| formula | symmetry | case | theory | result |
|---|---|---|---|---|
| L12 CrNi3 | Pm-3m, cubic | - | PBEsol+DMFT | max. long-lived d moment (PM state) 2.721 Bohr magnetons; largest instantaneous d-shell moment m_inst 3.215 Bohr magnetons |
| RbZnInBr6 | P312 | - | PET-OMAD-S (machine-learned potential) | bulk modulus B 16 GPa |
| TiPd2Cu | I4/mmm, tetragonal | - | optB88-vdW | ΔE_f -0.53 eV/atom |
| Ge2Sn2S3Te | Amm2 | - | rVV10 | volume 25.7 A^3/atom |
| Cd2SeO | Cm, monoclinic | - | r2SCAN | Debye characteristic temperature from elastic data 168.3 K |
| FeIr3 | P4/mmm, tetragonal | (110)-plane biaxial strain: +3.6% | TM | density of states within about 0.4 eV of the Fermi energy 1.086 states/eV per atom; max. atomic spin moment m_s 2.874 Bohr magnetons; ΔE vs. the undeformed cell 68.03 meV/atom; mean in-plane stress σ_∥ (positive = tensile) 20.80 GPa |
| Y2Pt2Au | Immm | - | PET-OMat-S (machine-learned potential) | Voigt–Reuss–Hill shear modulus 30.32 GPa; Hill-averaged Young's modulus 83.21 GPa; Poisson's ratio (Hill) 0.372; aggregate compressional wave velocity V_P 3.554 km s⁻¹; polycrystalline transverse sound velocity 1.603 km s⁻¹; Debye characteristic temperature from elastic data 193.5 K |
| MgAg2SnS4 | P-42m, tetragonal | (001)-plane biaxial strain: -2% | r2SCAN | volume 23.5 A^3/atom |